Calculated properties

r2SCAN+rVV10 run on bare Ru(0001), reaction Ta(NMe2)5 → Ta(NMe2)4* + NMe2* (Ta(NMe2)5 = pentakis(dimethylamido)tantalum) at a full inhibitor layer of aniline (bound by aniline → C6H6N* + ½ H2; 1.9 per nm²), 1.57 nm² cell (remark: not checked against measurements; a product has no bond to the surface, and might desorb) finished: ΔE_rxn (separated reactants → adsorbed products) = -0.59 eV